Task: estimate the G0W0@ωB97X-D3(BJ)//ωB97X-D3(BJ) result for gaseous Si(NCO)2 (name: bis(isocyanato)silicon) (remark: not checked against measurements).
Answer: binding energy of occupied level 11 (counted from the highest, with levels of like energy grouped) 21.0 eV, binding energy of occupied level 12 (counted from the highest, with levels of like energy grouped) 29.3 eV and binding energy of occupied level 13 (counted from the highest, with levels of like energy grouped) 34.5 eV

Task: estimate the HSE06 ΔSCF on r²SCAN+rVV10 geometries result for an N atom (bonded to 3 H, and to Si of the surface; donating an H bond to N) of intact adsorbed NH3 on amorphous Si3N4 with 4.3 F and 4.3 NH per nm² (coverage 0.86 per nm²) (remark: not checked against measurements; one small patch, and a learned potential made the glass; the surface is metastable, as it has a lower form).
Answer: core-level N 1s binding-energy shift (relative to N bonded to 3 H in gaseous NH3) 0.75 eV

Q: What does transition-state theory on r²SCAN+rVV10 give for the etch step (*O)3SiCl + HF(g) + NH3(g) → (*O)2SiClF + *OH + NH3(g) (HF breaking the Si-O back bond, with NH3 as the proton's relay) on α-cristobalite SiO2(101) surface with a coverage of 4.9 Cl/nm² (1.63 nm² surface cell) (remark: this method missed its lab check on barriers; the products lie above the transition state)?
A: The log10 of the rate constant of crossing the barrier in s⁻¹ (from the adsorbed state, 25 °C) is 0.7, the log10 of the rate constant of crossing the barrier in s⁻¹ (from the adsorbed state, 250 °C) is 5.0 and the log10 of the rate constant of crossing the barrier in s⁻¹ (from the adsorbed state, 600 °C) is 7.4.

Q: What does DD-PBE0 on HSE06 geometries give for Co_Hf in zircon-type HfSiO4 (charge -3, spin 1, about C2v symmetry, nucleus: O with 1 Si at 1.59 Å, 1 Hf at 2.11 Å and 1 Co at 2.27 Å, 2.27 Å from the atom with the most spin, mean of 2 alike)?
A: The isotropic ¹⁷O hyperfine coupling a is -11.0 MHz, the axial ¹⁷O hyperfine coupling b (A∥ = a + 2b) is -1.25 MHz, the quadrupole coupling eQVzz/h of ¹⁷O is -2.83 MHz and the net spin on the atom (in its Voronoi cell) is 0.010 electrons.